Simulation summary

Task: estimate the DFT (LDA) result for CuInO (space group C2/m, No. 12) (remark: doubtful: it includes the strain energy of another functional's geometry).
Answer: enthalpy of formation -0.54 eV per atom

Task: estimate the SevenNet-0 (machine-learned potential) result for PtIn4 (space group Im-3m).
Answer: enthalpy of formation -0.22 eV per atom

Task: estimate the PET-MAD-S 1.6+D3(BJ) (machine-learned potential) result for Zn7S4Se3 (space group R3m).
Answer: enthalpy of formation -0.96 eV per atom

Q: What does DFT-PBEsol give for SnS2 (space group P42/mnm, No. 136)?
A: The enthalpy of formation is -0.25 eV per atom.
Experimentally, SnS2 (hexagonal, P-3m1) has a formation enthalpy of -153.6 kJ/mol, or -0.5307 eV/atom (298.15 K).

Q: What does DFT (LDA) give for MnPS3 (space group C2/m) (remark: doubtful: it includes the strain energy of another functional's geometry)?
A: The enthalpy of formation is -0.36 eV per atom.

Q: What does DFT-PBE give for TiPbSr2O6 (space group P4mm, No. 99)?
A: The enthalpy of formation is -2.36 eV per atom.

Q: What does SevenNet-l3i5 (machine-learned potential) give for Ni4GeSi3 (space group P21, No. 4)?
A: The enthalpy of formation is -0.37 eV per atom.

Task: estimate the WC result for NbTaCN (space group R3m, No. 160) (remark: doubtful: it includes the strain energy of another functional's geometry).
Answer: enthalpy of formation -0.94 eV per atom

Task: estimate the DFT-r2SCAN result for Al4GeO8 (space group C2/m, No. 12).
Answer: enthalpy of formation -3.02 eV per atom

Task: estimate the LAK result for VTiO4 (space group P21/c, No. 14) (remark: doubtful: it includes the strain energy of another functional's geometry).
Answer: enthalpy of formation -3.06 eV per atom

Task: estimate the PET-MAD-S 1.6+D3(BJ) (machine-learned potential) result for GaInSb2 (space group Cm, No. 8) (54% unlike-species pairs, Cm ordering).
Answer: enthalpy of formation -0.18 eV per atom

Task: estimate the DFT (LDA) result for Ba4GeBr4 (space group P-43m, No. 215).
Answer: enthalpy of formation -1.66 eV per atom

Task: estimate the DFT-r2SCAN result for VInBa2O6 (space group P4/mmm, No. 123).
Answer: enthalpy of formation -2.61 eV per atom

Task: estimate the r²SCAN+D3(BJ) result for Bi2Ag2SO3 (space group Imm2, No. 44).
Answer: enthalpy of formation -0.64 eV per atom

Task: estimate the optB88-vdW result for Ti2Ta5C6Si (space group R3m, No. 160) (remark: doubtful: it includes the strain energy of another functional's geometry).
Answer: enthalpy of formation -0.70 eV per atom

Q: What does DFT-PBE give for Ba3Mn4Ge16 (space group I4/mmm)?
A: The enthalpy of formation is -0.14 eV per atom.

Task: estimate the DFT-r2SCAN result for Hg5Zn3S4Se4 (space group Cm).
Answer: enthalpy of formation -0.43 eV per atom

Task: estimate the DFT-r2SCAN result for NbInLu4O10 (space group Cc, No. 9) (remark: doubtful: it includes the strain energy of another functional's geometry).
Answer: enthalpy of formation -3.22 eV per atom

Task: estimate the DFT-PBEsol result for Al2GaInS6 (space group Cm, No. 8).
Answer: enthalpy of formation -0.80 eV per atom

Task: estimate the DFT-PBEsol result for HfBaH6 (space group R-3m, No. 166) (remark: doubtful: it includes the strain energy of another functional's geometry).
Answer: enthalpy of formation -0.30 eV per atom

Q: What does DFT-r2SCAN give for ZnMgO2 (space group Cmmm, No. 65) (input structure: orthorhombic Cmmm, polymorph 1) (remark: doubtful: it includes the strain energy of another functional's geometry)?
A: The enthalpy of formation is -2.26 eV per atom.

Task: estimate the DFT-PBE result for AsMnO3 (space group I4mm) (remark: doubtful: it includes the strain energy of another functional's geometry).
Answer: enthalpy of formation -1.07 eV per atom

Task: estimate the DFT-PBE result for Al9ScLu2 (space group P-3m1, No. 164).
Answer: enthalpy of formation -0.42 eV per atom

Q: What does DFT-PBEsol give for BiMnCaBr (space group Pmm2, No. 25) (remark: not the ground state)?
A: The enthalpy of formation is -0.48 eV per atom.